rSCAN gives tetragonal Mn₂CoAl₃ (space group P4/mmm) (+1.5% (001) biaxial strain) a magnetic moment of 0.82 μB per atom.
TM predicts that orthorhombic LaMn₂Si₂N (space group Cmmm) (uniaxial [100] strain of -1%) has a magnetic moment of 0.00 μB per atom.
HSE06 gives orthorhombic Mn₂Fe₄CoNi₅ (space group Pmm2) (uniaxial [010] strain of +1%) a magnetic moment of 2.01 μB per atom.
PBEsol+SOC gives trigonal LiCrS₂ (space group P3̄m1) (cell parameters taken from LiCrSe₂) a magnetic moment of 0.75 μB per atom.
r²SCAN predicts that trigonal Fe₃Co₂ (space group P3̄m1) has a magnetic moment of 2.37 μB per atom.
PBEsol predicts that trigonal Fe₃Co₂Pd (space group P3̄m1) has a magnetic moment of 2.01 μB per atom.
HISS gives cubic CsKReBr₆ (space group F4̄3m) (remark: not the ground state) a magnetic moment of 0.33 μB per atom.
HSE06 predicts that monoclinic Mo₂VSe₆ (space group C2/m) has a magnetic moment of 0.12 μB per atom.